First-principles data

We ran LDA on Ir substituting for S (site 2 of 3) in TiS3 (space group P21/m) (1 in 24) (remark: doubtful: it includes the strain energy of another functional's geometry) and found that its substitution energy is 2.8 eV.
When Bi substituting for Sn in BaSrHgSn (space group F-43m) (1 in 8) is calculated with r²SCAN, the theoretical largest gap near E_F is 0.331 eV and the theoretical gap between the highest occupied and lowest unoccupied levels is 0.000 eV.
When the (010) surface of Pb6S5Te (space group C2/m) (12.8 Å film) is calculated with HSE06, the γ_surf is 0.3 J m-2.
When a (110)-oriented orthorhombic barium vanadium sulfide surface (slab thickness = 11.5 Å) is calculated with PBEsol+DMFT, the highest long-lived on-site d-electron moment in the paramagnetic (PM) phase is 0.952 Bohr magnetons, the max. instantaneous d moment is 1.899 Bohr magnetons and the mass enhancement m*/m is 1.802.